formula & system & functional & remark & result \\
\hline
H-terminated Si(110) (one H per surface Si) after addition of 2.4 HCl per nm² & recoil ejection of H from the surface, outermost H coordinated to 1 Si of the surface, kicked straight out along the normal, lateral cell area 1.25 nm², 0 K & PBEsol on r2SCAN geometries & the same calculation in r2SCAN missed its lab check on differences between elements' cohesive energies & neutral H removal energy at frozen geometry 3.72 eV \\
initially clean W(110) with 21.2 H atoms added per nm² & recoil ejection of H from the surface, PKA: outermost H with 2 H–W bonds to the surface, direction: outward normal, cell: 0.85 nm², temperature: 0 K & PBEsol on r2SCAN geometries & the same calculation in r2SCAN missed its lab check on differences between elements' cohesive energies & neutral H removal energy at frozen geometry 2.99 eV \\
monoclinic HfO2(-111) with a hydroxylated surface of 2.3 μ1-OH and 2.3 bridging OH per nm², onto which 6.1 HF per nm² were added & recoil ejection of H2O from the surface, 1.31 nm² cell at 0 K, H2O (no covalent bonds to the surface, O highest) kicked as a whole along the outward normal & PBEsol on r2SCAN geometries & not checked against measurements & single-point removal energy of neutral H2O with no geometry optimization 0.96 eV \\
initially bare Ge(100), with buckled dimers (p(2×2)), then modified (added F: 4.7 per nm²) & recoil ejection of GeF from the surface, kick along the outward normal to the group GeF as a whole, which has 3 Ge-Ge bonds to the surface and whose Ge lies 1.64 Å below the highest atom, 1.28 nm² cell at 0 K & HSE06 on r2SCAN geometries & the same calculation in r2SCAN missed its lab check on differences between elements' cohesive energies & single-point removal energy of neutral GeF with no geometry optimization 4.82 eV \\
initially clean Ru(0001) with 15.9 O atoms added per nm² & recoil ejection of O from the surface, PKA: outermost O with 3 O–Ru bonds to the surface, direction: outward normal, cell: 0.76 nm², temperature: 0 K & RPBE on r2SCAN geometries & the same calculation in r2SCAN missed its lab check on differences between elements' cohesive energies & neutral O removal energy at frozen geometry 4.10 eV \\
fluorinated (0001) surface of α-Al2O3 with 15.3 bridging F per nm² & recoil ejection of O from the surface, kick 25° from the outward normal at a random open azimuth to the O atom with 4 O-Al bonds to the surface, 2.07 Å below the highest atom, 1.37 nm² cell at 0 K & r2SCAN & not checked against measurements & neutral O removal energy at frozen geometry 10.41 eV \\
Si0.5Ge0.5(100)-2×1:H (one per dimer atom) + O (0.8 per nm²) & recoil ejection of SiH from the surface, kick along the outward normal to the group SiH as a whole, which has 1 Si-Si, 1 Si-Ge and 1 Si-O bonds to the surface and whose Si lies 1.38 Å below the highest atom, 1.22 nm² cell at 0 K & r2SCAN & not checked against measurements & single-point removal energy of neutral SiH with no geometry optimization 8.25 eV \\
(101) face of low-cristobalite SiO2 carrying 4.9 Cl atoms per nm² & recoil ejection of Si from the surface, momentum imparted along the outward normal to Si lying 3.37 Å below the uppermost atom and held to the surface by 4 Si-O bonds, 1.63 nm² surface cell at 0 K & RPBE on r2SCAN geometries & not checked against measurements & neutral Si removal energy at frozen geometry 19.86 eV \\
OH/H-terminated GaN(10-10) surface, with one OH atop every topmost Ga and one H atop every topmost N & recoil ejection of Ga(OH) from the surface, outward momentum normal to the surface imparted to the entire Ga(OH) moiety, attached via 3 Ga–N bonds with its Ga lying 2.15 Å beneath the topmost atom, 0.99 nm² simulation cell, 0 K & r2SCAN & not checked against measurements & single-point removal energy of neutral Ga(OH) with no geometry optimization 7.36 eV \\
initially clean Cu(110) with 2.8 S atoms added per nm² & recoil ejection of S from the surface, PKA: outermost S with 5 S–Cu bonds to the surface, direction: outward normal, cell: 0.72 nm², temperature: 0 K & RPBE on r2SCAN geometries & the same calculation in r2SCAN missed its lab check on differences between elements' cohesive energies & neutral S removal energy at frozen geometry 4.41 eV \\
AlN(0001) surface with F at three-quarter coverage with respect to the top Al layer & recoil ejection of N from the surface, momentum imparted along the outward normal to N lying 2.23 Å below the uppermost atom and held to the surface by 4 N-Al bonds, 1.00 nm² surface cell at 0 K & PBEsol on r2SCAN geometries & not checked against measurements & neutral N removal energy at frozen geometry 11.18 eV \\
initially clean Al(110) with 1.1 Br atoms added per nm² & recoil ejection of AlBr from the surface, recoil group: whole AlBr, direction: outward normal, Al-Al bonds to surface: 7, depth of group's Al below highest atom: 2.32 Å, cell: 0.90 nm², temperature: 0 K & RPBE on r2SCAN geometries & the same calculation in r2SCAN missed its lab check on differences between elements' cohesive energies & single-point removal energy of neutral AlBr with no geometry optimization 1.82 eV \\
TiN (100) (bare starting surface, added chlorine coverage 11.2 nm⁻²) & recoil ejection of TiCl from the surface, outward-normal kick to the whole TiCl group, 1 Ti-N and 4 Ti-Cl bonds to the surface, Ti 2.28 Å below the highest atom, 0.71 nm² cell, 0 K & RPBE on r2SCAN geometries & not checked against measurements & single-point removal energy of neutral TiCl with no geometry optimization 7.45 eV \\
fluorinated bixbyite-type Y2O3(111) with a bridging F density of 3.1 nm⁻² & recoil ejection of O from the surface, momentum imparted along the outward normal to O lying 1.78 Å below the uppermost atom and held to the surface by 4 O-Y bonds, 1.94 nm² surface cell at 0 K & RPBE on r2SCAN geometries & not checked against measurements & neutral O removal energy at frozen geometry 9.14 eV \\
monolayer of MoS2, then modified (added O: 5.7 per nm²) & recoil ejection of SO3 from the surface, kick along the outward normal to the group SO3 as a whole with ligands that it shared with its neighbours, which has 1 S-Mo, 1 S-O and 1 O-Mo bonds to the surface and whose S lies 1.18 Å below the highest atom, 1.40 nm² cell at 0 K & RPBE on r2SCAN geometries & not checked against measurements & single-point removal energy of neutral SO3 with no geometry optimization 4.39 eV \\
initially bare diamond(100), with symmetric dimers (2×1), then modified (added F: 4.0 per nm²) & recoil ejection of F from the surface, outermost F coordinated to 1 C of the surface, kicked straight out along the normal, lateral cell area 1.01 nm², 0 K & r2SCAN & this method missed its lab check on differences between elements' cohesive energies & neutral F removal energy at frozen geometry 5.03 eV \\